Calculated properties

PBEsol+DMFT run on RhCo₂Ni₈ in C2/m finished: calculated energy band gap = 0.00 eV